Computed values

GeAs (space group C2/m) by MS-B86bl => density of electronic states g(E) within roughly 0.4 eV on either side of the Fermi level 0.051 states/eV per atom
SrBiSbSnO6 (space group R3) by HSE06 => theoretical energy gap 3.34 eV